| Crystal | Space group | Case | Method | Strain perpendicular to the (0001) plane [%] |
|---|---|---|---|---|
| dhcp Al | P63/mmc | +1.5% biaxial strain in the (0001) plane | r2SCAN | -1.006 |
| BP | P6_3/mmc | (0001) in-plane biaxial strain of +1.5% | r²SCAN+rVV10 | -0.022 |
| Hf4AlC2Se | P-6m2 | -0.75% biaxial strain in the (0001) plane | r2SCAN | 0.425 |
| Cd7STe6 | R3m | (0001) in-plane biaxial strain of +1% | HSE06 | -0.779 |
| Ni2CuSn4 | R-3m | (0001) in-plane biaxial strain of +2% | r2SCAN | -1.387 |
| ZrSeTe | P3m1 | (0001) in-plane biaxial strain of -2.4% | r²SCAN+rVV10 | 1.218 |
| Rh5Co | P-3m1 | (0001) in-plane biaxial strain of -0.5% | PBEsol | 0.268 |
| W2Si | P-31m | (0001) in-plane biaxial strain of -2% | r2SCAN | 3.112 |
| HgZn4S2Te3 | R3m | (0001) in-plane biaxial strain of -0.5% | r2SCAN | 0.309 |
| PbZnTe2 | R3m | (0001) in-plane biaxial strain of -1% | HSE06+D3 | 0.951 |
| CaRhO6Br | P312 | (0001) in-plane biaxial strain of +2.4% | HSE06 | -2.097 |
| Y2Zr2Rh3 | R-3m | (0001) in-plane biaxial strain of +1% | r2SCAN | -1.476 |
| InSc3N4 | R3m | (0001) in-plane biaxial strain of +2.4% | r2SCAN | -1.898 |
| Ga4In3P5As2 | R3m | (0001) in-plane biaxial strain of -3% | r2SCAN | 1.490 |
| Ag2WBr6 | R-3 | (0001) in-plane biaxial strain of +0.75% | r²SCAN+rVV10 | -0.566 |
| TiPt2Se3Te3 | P31m | (0001) in-plane biaxial strain of +2.4% | r²SCAN+D3(BJ) | -5.393 |
| Sr2Cu2Al | R-3m | +2.4% biaxial strain in the (0001) plane | r2SCAN | -0.062 |
| PuNi5 | P6/mmm | (0001) in-plane biaxial strain of +1% | PBEsol | -0.656 |
| MgZn6Se5Te2 | R3m | (0001) in-plane biaxial strain of +1.6% | r2SCAN | -1.000 |
| In2B4PSb5 | P3m1 | +0.75% biaxial strain in the (0001) plane | r²SCAN+rVV10 | -0.373 |
| Sn2Ge2Si3 | R3m | (0001) in-plane biaxial strain of +1.6% | r2SCAN | -0.614 |
| CaYSe2 | R-3m | +3% biaxial strain in the (0001) plane | r2SCAN | -2.576 |
| MnCo4In3 | R-3m | +0.5% biaxial strain in the (0001) plane | PBEsol | -0.325 |
| Nb4W2Mo3 | P-3m1 | -1% biaxial strain in the (0001) plane | r2SCAN | 1.191 |